When Bi₂TlCa (P4/mmm, #123) is calculated with r²SCAN+rVV10, the volume is 29.8 Å³ per atom. We ran r²SCAN on Ga₂Co₃Mn (Cmmm, #65) and found that its magnetic moment is 0.00 μB per atom. We ran r²SCAN on the (110) facet of pyrite-type platinum diphosphide and found that its surface energy is 1.98 J/m². When Pt9Ag17Si (R3m) is calculated with r²SCAN, the formation energy is -0.07 eV per atom.